compound  system  method  remark  result
monoclinic zirconia  vacancy–strontium defect pair (V<sub>O</sub>–Sr<sub>Zr</sub>), charge -1, spin 1/2, on the O site with 3 Zr at a mean 2.09 Å, about C1 symmetry, nucleus: O with 4 Zr at 2.17 to 2.30 Å, 2.18 Å from the atom with the most spin  r2SCAN on HSE06 geometries  in a test radical the isotropic part was over 25% off the all-electron value  a<sub>iso</sub>(¹⁷O) -24.3 MHz; anisotropic ¹⁷O hyperfine coupling constant b (A∥ = a + 2b) -2.22 MHz
gas-phase dissociation ZnEt(iPr) → ZnEt + iPr  -  CCSD(T)//ωB97X-D3(BJ)  not checked against measurements  dissociation energy at 0 K 2.76 eV
transition state of the gas-phase protolysis Ir(Me-amd)(CO)2 + HCl → IrCl(CO)2 + HMe-amd  singlet path; HMe-amd: N,N'-dimethylacetamidine, Me-amd: N,N'-dimethylacetamidinate  ωB97X-D3(BJ)  -  imaginary frequency magnitude 76 cm^-1; sum of Hirshfeld atomic charges Σq over the fragment from reactant 1 0.41 e
amorphous indium gallium oxide with an atomic In:Ga ratio of 1:1  In atom (neighbours O at 2.05, 2.15 and 2.30 Å; nearest metal Ga at 3.18 Å; 3.12 Å from the defect) with the most spin in its sphere at an O vacancy holding one H (charge 0; as H on metal; the missing O was bonded to 3 In and 1 Ga; nearest metals Ga at 2.1 Å, In at 2.5 Å, In at 2.7 Å, In at 3.2 Å and In at 3.2 Å)  LAK on r2SCAN geometries  not checked against measurements; a learned potential made the glass; the isotropic part lacks core polarization; this form is never the stable one in HSE06  Fermi contact term for ¹¹⁵In 7346 MHz; ¹¹⁵In hyperfine coupling tensor principal component (smallest in magnitude) 7238 MHz; principal value of A(¹¹⁵In) with the second-largest magnitude 7241 MHz; ¹¹⁵In hyperfine coupling tensor principal component (largest in magnitude) 7560 MHz